DFT results

r2SCAN gives a Ga dangling bond (backed by two As and one O) with Mg in place of the Ga near the interface of Al2O3 on Ga-terminated GaAs(001) (0.7 Å inside GaAs from interface 1, the cation-terminated top GaAs (001) surface capped by Al₂O₃) (remark: one site in one model; a metastable level in HSE06; the defect moves or rebonds away from this site; the same calculation in HSE06 missed its lab check) a transition level above valence band of GaAs (+2/+1) of 0.02 eV.
RPBE predicts that Mo substituting for Sc at the Σ5 (210)[001] symmetric tilt grain boundary in L1_2-Al₃Sc (A = 1.12 nm² per solute) (remark: not checked against measurements) has a segregation energy from a substitutional site in bulk Al3Sc (negative if bound) (most stable site) of -0.39 eV.
HSE06 gives a N dopant on an O site (N_O) in ordered Hf₀.₅Zr₀.₅O₂ [Pc] (polar orthorhombic phase, Hf and Zr in alternate (001) planes, charge +2, spin 1/2, on the O site with 2 Hf and 1 Zr at a mean 2.11 Å, about C1 symmetry, nucleus: N with 1 O at 1.38 Å, 1 Hf at 2.10 Å and 1 Zr at 2.22 Å, part of the defect and with the most spin) an isotropic ¹⁴N hyperfine coupling a of 29.1 MHz, an axial ¹⁴N hyperfine coupling b (A∥ = a + 2b) of 39.2 MHz, a quadrupole coupling eQVzz/h of ¹⁴N of -7.05 MHz, a field-gradient asymmetry η of 0.51, a net spin on the atom (in its Voronoi cell) of 0.760 electrons and a net s spin on the atom (in its PAW sphere) of 0.020 electrons.
r2SCAN+rVV10 predicts that O/Ru(0001) with 1.3 O atoms nm⁻² adsorbed on the originally clean surface (0.76 nm² surface cell) (remark: from a provisional projection) has a mean ICOHP of the intact back bonds to Ru before the modification (surface Ru bonded to 1 O of the added atoms) of -1.57 eV and a mean ICOHP of the intact back bonds to Ru after the modification (surface Ru bonded to 1 O of the added atoms) of -1.38 eV.
DD-RSH-CAM predicts that a Mo dopant on a Nb site (Mo_Nb) in ζ-niobium(V) oxide (remark: less sure for a partly filled d or f shell) has a transition level above valence band (+1/0) of 3.29 eV, a transition level below conduction band (+1/0) of 1.67 eV, a transition level above valence band (-2/-3) of 4.61 eV and a transition level below conduction band (-2/-3) of 0.35 eV.
r2SCAN predicts that an In atom (bonded to 6 O; to 4 O without the defect; 2.56 Å from the defect) at interstitial H (charge -1; as a hydroxyl; nearest metals Zn at 2.5 Å, In at 2.6 Å, In at 2.6 Å, In at 3.0 Å and In at 3.3 Å) in amorphous multicomponent oxide with In, Ga and Zn cations in a mole ratio of 10:1:1 (remark: not checked against measurements; a learned potential made the glass; it may ionize in a larger cell; metals trap two of the electrons, and in HSE06 such forms are almost never as stable as charge +1; without the cell's charged background, about 0.2 eV higher per unit of positive charge; with the core hole its sign may differ) has an initial-state In 1s binding-energy shift (relative to its element's mean in the defect-free film) of -0.26 eV and an initial-state In 1s binding-energy shift (relative to the same atom without the defect) of -0.17 eV.
optB88-vdW//rev-vdW-DF2 predicts that the surface reaction Si(CH₃)(CHCH₂)_ads → SiCHCH₂_ads + CH₃_ads at the Al-terminated (001) surface of θ-CuAl₂ (remark: not checked against measurements) has a reaction energy (each species adsorbed separately) of 0.51 eV.
HISS gives V_O with added H near the a-HfO₂/a-InGa₃Zn₂O₈ interface (z = 0.1 Å into amorphous HfO₂, with z = 0 at interface 2) (remark: one site in one model; the defect moves or rebonds away from this site; a lower structure may be missing; not checked against measurements) a binding energy (positive if bound) relative to a free H atom (Fermi level at the CBM of amorphous InGa3Zn2O8) of 1.56 eV.